DFT results

PBE0-D3(BJ)//ωB97X-D3(BJ) run on the gas-phase dissociative ionization e⁻ + RuH2(CO)4 → RuH(CO)4 + H⁺ + 2 e⁻ (remark: not checked against measurements) finished: 0 K thermochemical limit for the reaction = 16.57 eV
r2SCAN-D4//ωB97X-D3(BJ) run on the gas-phase dissociative electron attachment e⁻ + OsCp → Os + Cp⁻ (remark: not checked against measurements; a structure keeps a stray imaginary mode) finished: 0 K thermochemical limit for the reaction = 1.81 eV